Task: estimate the r2SCAN result for P on In's site next to P on In's site in zinc-blende InP in F-43m (charge 0, C1 symmetry, local vibrational mode: the 9th highest of 15 found about its light atoms, mostly of atoms other than the defect's P and P, in a phonon gap) (remark: its lab check passed, but had no case like this; further local modes may be missing).
Answer: harmonic wavenumber 265 cm-1

Q: What does r2SCAN+rVV10 give for a C atom (in C9H17N2Zr; bonded to H, 2 C and Zr; one of 5 alike) of the adsorbed product of the step O-H* + ZrCp(NMe2)3 → O-Zr(C5H5)(NMe2)2* + HNMe2 on ZrO2(001) (monoclinic, hydroxylated, bridging OH at 7.5 nm⁻²) (adsorption density 0.93 nm⁻²) (remark: the product may have lower forms)?
A: The bond length C-H is 1.08 Å, the bond length C-C is 1.41 Å, the bond length C-Zr is 2.61 Å and the height above the adsorbate-free surface's top heavy atom is 3.6 Å.

Task: estimate the rev-vdW-DF2//r2SCAN+rVV10 result for the etch step (*O)SiF3 + HCl(g) → *OH + SiClF3(g) (HCl breaking the last Si-O back bond; once the site has reacted with 2 HF; the site also has a dative bond to *NH2) on amorphous Si2N2O with surface concentrations [NH2] = 1.7 nm⁻², [OH] = 3.4 nm⁻² and [NH] = 3.4 nm⁻² (reacting Si with initial Si–F 1.64, 1.64, 1.67 Å, Si–N 1.75 Å and Si–O 1.77 Å, 1.77 Å bond cleaved, 1.18 nm² supercell) (remark: not checked against measurements; a proton is already shared or passed in the adsorbed state; one patch of a glass that a learned potential made; one site of one small amorphous model; other bonds change too; the reference surface relaxed to a lower form; the surface is metastable, as it has a lower form).
Answer: adsorption energy before reaction (negative if bound) -0.61 eV

Task: estimate the HSE06 on r2SCAN geometries result for an O atom (bonded to 3 Ga at 1.82 to 2.16 Å) in amorphous Ga2O3 (defect-free, quenched sample 5) (remark: such values missed their lab check; a learned potential made the glass).
Answer: quadrupole coupling C_Q of ¹⁷O -5.10 MHz

Task: estimate the HISS result for the magnesium–carbon complex (Mg_Si–C_Si) in 4H-CSi (hk configuration on Si sites, total magnetic moment 3 μ_B for q = +1 and 2 μ_B for q = 0) (remark: the spin is unsure; such barriers missed their lab check, and real ones can be far lower).
Answer: classical capture barrier from the configuration-coordinate curves (hole capture at charge 0) 0.01 eV and Marcus capture barrier (hole capture at charge 0) 0.00 eV

Q: What does r2SCAN give for a Ga atom (bonded to 4 O; 3.43 Å from the defect) at an O vacancy holding one H (charge -1; as H on metal; the missing O was bonded to 2 In and 2 Zn; nearest metals In at 1.7 Å, Zn at 1.9 Å, In at 2.1 Å, Zn at 2.4 Å and Ga at 3.4 Å) in amorphous phase of InGaZnO4 (3 K/ps quench) (remark: such values missed their lab check; a learned potential made the glass; it may ionize in a larger cell; metals trap two of the electrons, and in HSE06 such forms are almost never as stable as charge +1)?
A: The quadrupole coupling C_Q of ⁷¹Ga is -17.7 MHz and the field-gradient asymmetry η is 0.37.

Task: estimate the r2SCAN ΔSCF on r2SCAN+rVV10 geometries result for a C atom (bonded to 3 H and C; one of 3 alike) of intact adsorbed tBuCOOH on bare Co(0001) slab (adsorption density 1.19 nm⁻²) (remark: its lab check passed, but had no case like this; the hole is probably overscreened in this small cell; a charge-transfer final state, so the main line may lie higher).
Answer: core-level C 1s binding energy (from the Fermi level, calibrated to one measured line) 285.97 eV

Task: estimate the r2SCAN result for polar orthorhombic (Pca2_1) ZrO2, Mg on 3.12% of cation sites, compensating O vacancies on 1.56% of O sites, uncompensated O vacancies on 1.56% of O sites (zero stress, single Zr31MgO62 SQS cell, homogeneous polarization switching with polar and spacer layers interchanged) (remark: not checked against measurements).
Answer: switching barrier 38.5 meV per formula unit, energy of the reversed state relative to the start, with the dopants left in place 24.3 meV per formula unit and spontaneous polarization (half the charge switched along c) 47.7 μC/cm²

Task: estimate the r2SCAN+rVV10 with HSE06 band edges + a hydrogenic model with r2SCAN's band mass result for As on Te's site in BiSbTe3 in P2/m (an ordered alloy, on the 2n site with 1 Sb + 2 Bi neighbours at a mean 3.04 Å) (remark: an unsure finite-size correction; spin-orbit coupling matters here, and is left out; this method missed its lab check).
Answer: transition level above valence band (0/-1) 0.00 eV and transition level below conduction band (0/-1) 0.60 eV

Q: What does HSE06 give for Mo on Mg's site in MgZnSe2 in P-4m2 (an ordered alloy, with the pure elements as reservoirs) (remark: a hybrid suits this metal reservoir poorly; not checked against measurements)?
A: The formation energy with Fermi level in mid gap is 3.89 eV, the most stable charge with Fermi level in mid gap is 1 e, the formation energy with Fermi level at valence band top (charge +2) is 1.37 eV, the formation energy with Fermi level at valence band top (charge +1) is 2.42 eV, the formation energy with Fermi level at valence band top (charge 0) is 4.19 eV and the formation energy with Fermi level at valence band top (charge -1) is 6.94 eV.

Task: estimate the ωB97M-V//ωB97X-D3(BJ) result for gaseous Pt(OH)(Me-amd) (name: (N,N'-dimethylacetamidinato)(hydroxo)platinum) (remark: not checked against measurements).
Answer: vertical ionization energy 7.76 eV, adiabatic ionization energy 7.44 eV, vertical electron affinity 0.01 eV and adiabatic electron affinity (the anion is rearranged) 1.73 eV

Q: What does rev-vdW-DF2 give for the reaction TiCpCl3* + Si* → TiCpCl2* + SiCl* on Si/Ti-terminated C54-TiSi2(131) (axes a < b < c) (remark: this method puts whole depositions too far uphill)?
A: The reaction energy (each species adsorbed separately) is -0.46 eV.

Task: estimate the optB86b-vdW on r2SCAN geometries result for lithium diffusing by the vacancy mechanism in C2SiTi3 in #194 (Si-site substitutional–vacancy pair, vacancy also on the Si site) (remark: the same calculation in r2SCAN missed its lab check).
Answer: activation energy of diffusion at a fixed vacancy concentration 0.90 eV

Task: estimate the r2SCAN result for an O atom (bonded to 1 In, 1 Ga and 2 Zn at 1.90 to 2.28 Å) in amorphous In-Ga-Zn-O (In:Ga:Zn = 1:3:6) (pristine structure from quench run 5) (remark: such values missed their lab check; a learned potential made the glass).
Answer: quadrupole coupling C_Q of ¹⁷O -2.02 MHz and field-gradient asymmetry η 0.68

Q: What does rev-vdW-DF2 give for Ag in place of one Ti atom 2.2 Å below the Ti(0001) surface (remark: magnetic, but relaxed without spin)?
A: The height of Ag above the clean surface's top atoms is -2.31 Å, the displacement of Ag from the lattice site is 0.15 Å, the distance from Ag to the nearest Ti is 2.81 Å, the Bader charge of Ag is -1.47 e and the largest displacement of a host atom is 0.10 Å.

Q: What does HSE06 give for an interstitial vanadium atom in zinc-blende GeSi (an ordered alloy, charge +1, spin 2, about Td symmetry, nucleus: Ge with 4 Si at 2.40 Å, 6.21 Å from the atom with the most spin, mean of 24 alike) (remark: the ground state is unsure; a mean over unlike nuclei or directions)?
A: The net spin on the atom (in its Voronoi cell) is 0.004 electrons and the net p spin on the atom (in its PAW sphere) is 0.001 electrons.